When La2CuRhO6 [R-3] (at 300 K) is calculated with r2SCAN, the a-axis lattice thermal conductivity is 1.9 W/(m·K), the b-direction phonon thermal conductivity k_ph is 1.9 W/(m·K) and the LTC along the c-axis is 1.6 W/(m·K).